- BaCoS2O8 (No. 2): r²SCAN+U and HSE06 highest polar longitudinal frequency 1276 cm-1
- SmVO4 (I41/amd): DFT (r2SCAN) highest polar longitudinal frequency 960 cm-1
- holmium orthoferrite (HoFeO3): r²SCAN+U and HSE06 highest polar longitudinal frequency 671 cm-1
- In2MnTeO8 (No. 65): r²SCAN+U and HSE06 highest polar longitudinal frequency 839 cm-1
- C10H8MnO6 (No. 15): r²SCAN+rVV10 and HSE06 highest polar longitudinal frequency 3208 cm-1
- olivine-type SnMg2S4: DFT (r2SCAN) highest polar longitudinal frequency 421 cm-1
- titanium disulfide (No. 186): r²SCAN and r²SCAN+rVV10 highest polar longitudinal frequency 397 cm-1
- Tb2Ti2O7 (Fd-3m): DFT (r2SCAN) highest polar longitudinal frequency 719 cm-1
- Mn3O4 (I41/a): r²SCAN+U and HSE06 highest polar longitudinal frequency 695 cm-1
- VS3 (No. 11): r²SCAN+rVV10 and PBEsol+U highest polar longitudinal frequency 601 cm-1
- Ag2AsPS4 (P1): r²SCAN and r²SCAN+rVV10 highest polar longitudinal frequency 499 cm-1
- CuTaO3F (P-1): r²SCAN and HSE06 highest polar longitudinal frequency 1029 cm-1
- GaZn2O2N (No. 36): DFT (r2SCAN) highest polar longitudinal frequency 739 cm-1
- In2CaP2 (No. 194): DFT (r2SCAN) highest polar longitudinal frequency 328 cm-1
- AlIn2Sb3 (No. 119): r²SCAN and r²SCAN+rVV10 highest polar longitudinal frequency 316 cm-1
- InSiSe3 (No. 162): r²SCAN and r²SCAN+rVV10 highest polar longitudinal frequency 434 cm-1